First-principles data

| Crystal | Symmetry | Case | Functional | Result |
|---|---|---|---|---|
| AlBi2S4I | C2/m | (001) biaxial strain, ε = +2% | TM | median optical transition energy 3.959 eV |
| CuGePSe | R3m | (10-10) biaxial strain, ε = +1.5% | r²SCAN | mean density of states in a window of roughly ±0.2 eV centred on EF 0.140 states/eV per atom; strain energy Es 3.505 meV atom⁻¹; average in-plane normal stress (+ tensile, − compressive) 1.961 GPa |
| double perovskite WCa3O6 | - | +1.2% strain applied along the [100] axis | CHGNet 0.3.0 (machine-learned potential) | strain energy Es 0.694 meV atom⁻¹; σ (uniaxial, tension positive) 1.418 GPa |
| RhCr | Amm2 | - | PBEsol | a-axis length 2.642 Å; unit cell dimension b 12.72 Å; lattice parameter c 4.454 Å; calculated density 10.31 g/cm^3; mean nearest-neighbour distance 2.432 Å |